DFT results

| Compound | Method | Remark | Result |
|---|---|---|---|
| one Ru atom on free-standing monolayer 1H-MoS2 with a vacancy of one Mo and three of its S neighbours (cut from the upper face) | RPBE on r2SCAN+rVV10 geometries | not checked against measurements; assumes that the spin changes freely; leaving the opening costs more | barrier to pass through the sheet from where it lands (from above) 0.94 eV |
| one Cr atom on free-standing monolayer 1H-MoS2 with Re in place of one Mo | rev-vdW-DF2 on r2SCAN+rVV10 geometries | not checked against measurements; the top is a crossing of two electronic states; assumes that the spin changes freely | barrier to pass through the sheet from where it lands 1.06 eV |
| single Mn atom on suspended single-layer 1H-NbS2 with one V_S in the top face | RPBE on rev-vdW-DF2 geometries | not checked against measurements; assumes that the spin changes freely | barrier to pass through the sheet from where it lands (from above) 1.72 eV; barrier to pass through the sheet from where it lands (from below) 2.02 eV |
| single Pb atom on S-deficient freestanding monolayer 1H-MoS2, two neighbouring S atoms removed from the top surface | HSE06+rVV10 on r2SCAN+rVV10 geometries | not checked against measurements; assumes that the spin changes freely | barrier to pass through the sheet from where it lands (from above) 6.31 eV; barrier to pass through the sheet from where it lands (from below) 4.72 eV |
| single Bi atom on freestanding GaSe monolayer with one Se vacancy in the top Se layer | HSE06+rVV10 on r2SCAN+rVV10 geometries | not checked against measurements; may not be converged | barrier to pass through the sheet from where it lands (from above) 3.77 eV; barrier to pass through the sheet from where it lands (from below) 1.01 eV |
| single Ru adatom on free-standing monolayer h-BN with one B monovacancy under 6% biaxial tensile strain | RPBE on r2SCAN+rVV10 geometries | not checked against measurements; leaving the opening costs more | barrier to pass through the sheet from where it lands 0.79 eV |
| lone Pb atom on free-standing graphene with a V3 trivacancy | RPBE on r2SCAN+rVV10 geometries | not checked against measurements; leaving the opening costs more | barrier to pass through the sheet from where it lands 2.35 eV |
| single Mg atom on free-standing graphene with a four-atom hole made by removing one C and the three atoms bonded to it, whose 6 rim atoms each carry one H | RPBE on r2SCAN+rVV10 geometries | not checked against measurements; assumes that the spin changes freely | barrier to pass through the sheet from where it lands 0.85 eV |
| one Mn atom on a free-standing octahedral (1T) SnS2 monolayer missing one S atom from its upper face | rev-vdW-DF2 on r2SCAN+rVV10 geometries | not checked against measurements; a trap on the path costs more to leave; from below, a trap on the path costs more to leave; assumes that the spin changes freely; this method shows no barrier at that structure | barrier to pass through the sheet from where it lands (from above) -0.06 eV |
| one Pb atom on free-standing monolayer 1T-ZrS2 with two S vacancies, one in each face and as close as they can be | rev-vdW-DF2 on r2SCAN+rVV10 geometries | not checked against measurements; may not be converged; the empty opening is metastable; assumes that the spin changes freely | barrier to pass through the sheet from where it lands 1.14 eV |
| single Mo atom on suspended single-layer 1H-MoS2 with one V_S in the top face | r2SCAN+rVV10 | not checked against measurements; from below, a trap on the path costs more to leave; assumes that the spin changes freely | barrier to pass through the sheet from where it lands (from above) 3.73 eV; barrier to pass through the sheet from where it lands (from below) 1.72 eV |
| one Ti atom on free-standing monolayer 1H-WSe2 with two Se vacancies, one in each face and as close as they can be | RPBE on r2SCAN+rVV10 geometries | not checked against measurements; leaving the opening costs more | barrier to pass through the sheet from where it lands 2.51 eV |
| one Al atom on free-standing monolayer 1T-SnS2 with two S vacancies, one in each face and as close as they can be | HSE06+rVV10 on r2SCAN+rVV10 geometries | not checked against measurements; a trap on the path costs more to leave | barrier to pass through the sheet from where it lands 1.47 eV |
| one Zn atom on free-standing monolayer 1T-PtSe2 with one Se vacancy in the upper face | r2SCAN+rVV10 | not checked against measurements; assumes that the spin changes freely | barrier to pass through the sheet from where it lands (from above) 1.59 eV; barrier to pass through the sheet from where it lands (from below) 0.79 eV |
| single Ir atom on a freestanding hexagonal-phase SiO2 bilayer, pristine | r2SCAN+rVV10 | not checked against measurements; the top is a crossing of two electronic states; a trap on the path costs more to leave; assumes that the spin changes freely | barrier to pass through the sheet from where it lands 0.44 eV |
| single rhenium adatom on an unsupported perfect monolayer of h-BN | HSE06+rVV10 on r2SCAN+rVV10 geometries | not checked against measurements; assumes that the spin changes freely | barrier to pass through the sheet from where it lands 5.34 eV |
| one Fe atom on a free-standing octahedral (1T) TiS2 monolayer missing one S atom from its upper face | rev-vdW-DF2 on r2SCAN+rVV10 geometries | not checked against measurements | barrier to pass through the sheet from where it lands (from above) 1.30 eV; barrier to pass through the sheet from where it lands (from below) 1.79 eV |
| single antimony atom on free-standing graphene with a V6 hexavacancy (one ring) | rev-vdW-DF2 on r2SCAN+rVV10 geometries | not checked against measurements; the saddle is unconfirmed; leaving the opening costs more | barrier to pass through the sheet from where it lands 0.16 eV |
| single Na adatom on free-standing monolayer h-BN with one B monovacancy under 2% biaxial tensile strain | rev-vdW-DF2 on r2SCAN+rVV10 geometries | not checked against measurements; leaving the opening costs more | barrier to pass through the sheet from where it lands 2.84 eV |
| single Mn atom on defective monolayer h-BN (free-standing, 4-atom vacancy: one B and its three first neighbours) | r2SCAN+rVV10 | not checked against measurements; the atom falls into the opening, which then holds it; leaving the opening costs more | barrier to pass through the sheet from where it lands 0.00 eV |
| single Au adatom on free-standing monolayer h-BN with one B monovacancy under 6% biaxial tensile strain | RPBE on r2SCAN+rVV10 geometries | not checked against measurements; assumes that the spin changes freely; leaving the opening costs more | barrier to pass through the sheet from where it lands 0.44 eV |
| one Al atom on free-standing monolayer 1H-WSe2 with one Se vacancy in the upper face | RPBE on r2SCAN+rVV10 geometries | not checked against measurements; assumes that the spin changes freely | barrier to pass through the sheet from where it lands (from above) 3.24 eV; barrier to pass through the sheet from where it lands (from below) 2.40 eV |
| one Mo atom on freestanding graphene with a single C vacancy surrounded by 3 substitutional N atoms in place of its rim atoms | RPBE on r2SCAN+rVV10 geometries | not checked against measurements; leaving the opening costs more | barrier to pass through the sheet from where it lands 2.43 eV |
| one Co atom on free-standing graphene with a divacancy | r2SCAN+rVV10 | not checked against measurements; leaving the opening costs more; this method shows no barrier at that structure | barrier to pass through the sheet from where it lands -0.03 eV |